DFT results

1. monoclinic HfO$_{2}$ in P2$_{1}$/c, #14, aluminum-indium pair (Al$_\text{Hf}$–In$_\text{Hf}$), charge state -2: r2SCAN (remark: such values missed their lab check) initial-state chemical shift of the oxygen 1s binding energy for one atom 4.2 Å from the centre of the defect, referenced to the perfect lattice -0.68 eV